{"formula": "UAu2", "sg": "P6/mmm", "xc": "PBEsol+SOC", "remark": "not the ground state", "magnetization M [μ_B/atom]": 0.66}